DFT (PBEsol) predicts that perovskite CaTiO3 with 1 Na for Ca and 1 Ta for Ti in 8 formula units (one quasi-random cell, stress-free, space group P1, pseudocubic axes a ≤ b ≤ c) (remark: not checked against measurements; the perovskite cell's tilts and polarity may come from its cation order; includes local shifts around the defects) has a mean polar displacement of Ti along a of 0.018 Å, a mean polar displacement of Ti along b of 0.016 Å and a mean polar displacement of Ti along c of 0.076 Å.
DFT-LDA gives anatase TiO2 with 1 P for Ti and 1 N for O in 16 formula units (lowest arrangement found, stress-free, space group P1, the ideal anatase cell's axes a ≤ b) (remark: not checked against measurements; includes local shifts around the defects) a mean polar displacement of Ti along a of 0.031 Å, a mean polar displacement of Ti along b of 0.005 Å and a mean polar displacement of Ti along c of 0.020 Å.
DFT-LDA gives perovskite-type BaTiO₃ co-doped on the Ti sublattice with 1 Ga and 1 Ta per 8 formula units (zero-stress geometry with Cm symmetry, lowest-energy atomic arrangement found, axes chosen so that apc ≤ bpc ≤ cpc) (remark: not checked against measurements; includes local shifts around the defects) a mean polar displacement of Ti along a of 0.046 Å, a mean polar displacement of Ti along b of 0.046 Å and a mean polar displacement of Ti along c of 0.085 Å.
r2SCAN+rVV10 predicts that perovskite CaTiO3 with 1 La for Ca and 1 Li for Ca in 8 formula units (lowest arrangement found, stress-free, space group Pm, pseudocubic axes a ≤ b ≤ c) (remark: not checked against measurements; the perovskite cell's tilts and polarity may come from its cation order; includes local shifts around the defects) has a mean polar displacement of Ti along a of 0.000 Å, a mean polar displacement of Ti along b of 0.041 Å and a mean polar displacement of Ti along c of 0.098 Å.